Simulation summary

SbBr<sub>3</sub> (space group R-3), nanosheet, 1L; PET-OMAD-S+D3(BJ) (machine-learned potential) (remark: doubtful); cleavage energy E<sub>cl</sub> 0.28 J/m²
GaIn<sub>2</sub>Se<sub>2</sub>S (space group Cm), nanosheet, 2-layer; PBE+D3(BJ); cleavage energy E<sub>cl</sub> 0.30 J/m²
ordered WS<sub>1.5</sub>Se<sub>0.5</sub> (space group Cm), nanosheet, 1L; PBE+D3(BJ); cleavage energy E<sub>cl</sub> 0.56 J/m²
Sb4SeSTe4 (space group Pm), sheet, 1 layer; optB88-vdW; cleavage energy E<sub>cl</sub> 0.36 J/m²
PbO (space group P4/nmm), nanosheet, 4-layer; rVV10; cleavage energy E<sub>cl</sub> 0.46 J/m²
Janus SnSSe, nanosheet, 2-layer; PET-OMat-S+D3(BJ) (machine-learned potential); cleavage energy E<sub>cl</sub> 0.35 J/m²
BiSbTe<sub>3</sub> (space group R3m), nanosheet, 1L; PBE+rVV10L; cleavage energy E<sub>cl</sub> 0.32 J/m²
VHfS<sub>4</sub> (space group P2/m), nanosheet, 1L; PBE+D3(BJ); cleavage energy E<sub>cl</sub> 0.50 J/m²
ordered GeS<sub>0.5</sub>Se<sub>0.5</sub> (space group Pmc2<sub>1</sub>), nanosheet, 1L; rev-vdW-DF2; cleavage energy E<sub>cl</sub> 0.50 J/m²
ordered GaSe<sub>0.5</sub>S<sub>0.5</sub> (space group R3m), nanosheet, 1L; PET-OMat-S+D3(BJ) (machine-learned potential); cleavage energy E<sub>cl</sub> 0.30 J/m²
As<sub>2</sub>Te<sub>3</sub> (space group C2/m), nanosheet, 3-layer; PBE+D3(BJ); cleavage energy E<sub>cl</sub> 0.62 J/m²
ZrSSe (space group P3m1), nanosheet, 3-layer; PBE+D3(BJ); cleavage energy E<sub>cl</sub> 0.46 J/m²
ZrHfN<sub>2</sub>Cl<sub>2</sub> (space group R3m), nanosheet, 1L; PBE+D3(BJ); cleavage energy E<sub>cl</sub> 0.29 J/m²
WSSe (space group Imm2), nanosheet, 1L; PBE+D3(BJ); cleavage energy E<sub>cl</sub> 0.57 J/m²
MoTe<sub>2</sub> (space group P2<sub>1</sub>/m), nanosheet, 1L; LDA; cleavage energy E<sub>cl</sub> 0.24 J/m²
NbMoSe4 (space group Cm), sheet, 2 layers; r²SCAN+D3(BJ); cleavage energy E<sub>cl</sub> 0.50 J/m²